Simulation summary

According to PBE-1/2, K₄O₃Rb₂ (C2/m) has a difference between the minimum direct gap and the fundamental gap in PBE-1/2 of 0.12 eV.